{"compound": "Ba4BiSbO8", "space_group": "Cmmm, No. 65", "method": "r2SCAN+D3(BJ)", "formation energy [eV/atom]": -2.5}
{"compound": "CsTaOBrCl3", "space_group": "P1, No. 1", "method": "SevenNet-l3i5+D3(BJ) (machine-learned potential)", "formation energy [eV/atom]": -1.9}
{"compound": "MgLaCoAl2", "space_group": "P4/mmm", "method": "DFT (LDA)", "formation energy [eV/atom]": -0.4}
{"compound": "Na2MgGeTe4", "space_group": "I-4, No. 82", "method": "DFT-PBEsol", "formation energy [eV/atom]": -0.5}
{"compound": "Ti3CN2", "space_group": "Immm", "method": "DFT-PBEsol", "formation energy [eV/atom]": -1.6}
{"compound": "Ti2GaN", "space_group": "R3m, No. 160", "method": "DFT-r2SCAN", "formation energy [eV/atom]": -1.3}
{"compound": "Tl2HSCl", "space_group": "P4mm, No. 99", "method": "DFT-r2SCAN", "formation energy [eV/atom]": -0.6}
{"compound": "La2MnCoSi6", "space_group": "Amm2", "method": "MACE-MPA-0 (machine-learned potential)", "formation energy [eV/atom]": -0.6}
{"compound": "ScAl4P5", "space_group": "I-4", "method": "DFT-HSE06", "formation energy [eV/atom]": -0.8}
{"compound": "LiAgAl2Se4", "space_group": "I-42m, No. 121", "method": "DFT-HSE06", "formation energy [eV/atom]": -1.0}
{"compound": "ScTi2RuN", "space_group": "I4/mcm, No. 140", "method": "rSCAN", "formation energy [eV/atom]": -1.1}
{"compound": "CaC4Se4", "space_group": "I41/amd, No. 141", "method": "SevenNet-0+D3(BJ) (machine-learned potential)", "formation energy [eV/atom]": 0.2}
{"compound": "ordered In0.25Ga0.75N", "space_group": "R3m, No. 160", "method": "PET-OMat-S (machine-learned potential)", "formation energy [eV/atom]": -0.3}
{"compound": "ordered Ga0.8Al0.2P", "space_group": "I-4m2, No. 119", "method": "r2SCAN+rVV10", "remark": "doubtful: it includes the strain energy of another functional's geometry", "formation energy [eV/atom]": -0.6}
{"compound": "In2AlGaS4", "space_group": "I-42m, No. 121", "method": "PET-MAD-S 1.6 (machine-learned potential)", "formation energy [eV/atom]": -0.8}
{"compound": "WP4", "space_group": "C2/c, No. 15", "method": "DFT-r2SCAN", "formation energy [eV/atom]": -0.3}
{"compound": "MoWO5", "space_group": "Amm2", "method": "TPSS", "remark": "doubtful: it includes the strain energy of another functional's geometry", "formation energy [eV/atom]": -1.9}
{"compound": "HfNbPtS6", "space_group": "P3m1, No. 156", "method": "BEEF-vdW", "formation energy [eV/atom]": -1.0}
{"compound": "In3GaS4", "space_group": "Cmcm", "method": "SevenNet-0 (machine-learned potential)", "formation energy [eV/atom]": -0.5}
{"compound": "Ta2NiPdAl2", "space_group": "C2/m, No. 12", "method": "DFT-PBEsol", "formation energy [eV/atom]": -0.5}
{"compound": "CaPtNiGa2", "space_group": "I-4m2", "method": "DFT-HSE06", "formation energy [eV/atom]": -0.7}
{"compound": "Sr2CuAgAl4Si2", "space_group": "C2, No. 5", "method": "PET-OMat-S (machine-learned potential)", "formation energy [eV/atom]": -0.3}
{"compound": "ScHf4Cu", "space_group": "P4/mmm", "method": "rVV10", "formation energy [eV/atom]": 0.0}
{"compound": "RbKNaP", "space_group": "F-43m, No. 216", "method": "DFT (LDA)", "formation energy [eV/atom]": -0.3}